Computed values

Cs2SrCdI6 (P21/c)
functional: r2SCAN+rVV10
B<sub>0</sub>: 16 GPa

hexagonal Hg<sub>3</sub>AsSe<sub>4</sub>Br (P6<sub>3</sub>mc), (10-10) surface
functional: r2SCAN+rVV10
surface energy σ: 0.5 J m⁻²

hexagonal Zr<sub>3</sub>Fe<sub>3</sub>Ga<sub>2</sub>Si (P-62m)
functional: DFT-r2SCAN
maximum local magnetic moment: 2.46 μ_B
magnetization: 0.00 T
unsigned degree of spin polarisation at E<sub>F</sub>: 0.00 %
E(lowest non-FM order) − E(FM): -5 meV per magnetic atom

cubic LiAuTe (F-43m)
functional: r2SCAN+rVV10
magnetization M: 0.0 μB per atom

Li2NiRh5B2 (P4/mbm)
functional: DFT-r2SCAN
shear modulus: 72 GPa
elastic modulus: 191 GPa

Re3OsN (P63mc)
functional: DFT-r2SCAN
E<sub>form</sub>: -0.1 eV per atom

triclinic LiFeCr<sub>4</sub>S<sub>8</sub> (P-1), (201) surface
functional: DFT-r2SCAN
surface energy σ: 0.6 J m⁻²

triclinic Ca<sub>6</sub>Pt<sub>3</sub>Ge<sub>5</sub>P<sub>10</sub> (P-1)
functional: DFT-r2SCAN
volume per atom: 21 Å³ per atom

Ca2MnAl3 (P4332), (100) surface
functional: DFT-r2SCAN
work function: 3.1 eV

rhombohedral Nb<sub>3</sub>Fe<sub>8</sub>Zn (R3m)
functional: DFT-r2SCAN
E<sub>form</sub>: 0.0 eV per atom

Ta19Ir18Cu3 (Pmm2)
functional: DFT-r2SCAN
volume per atom: 16 Å³ per atom

rhombohedral LaCuRe<sub>2</sub>O<sub>6</sub> (R32), (01-15) surface
functional: DFT-r2SCAN
surface energy σ: 1.1 J m⁻²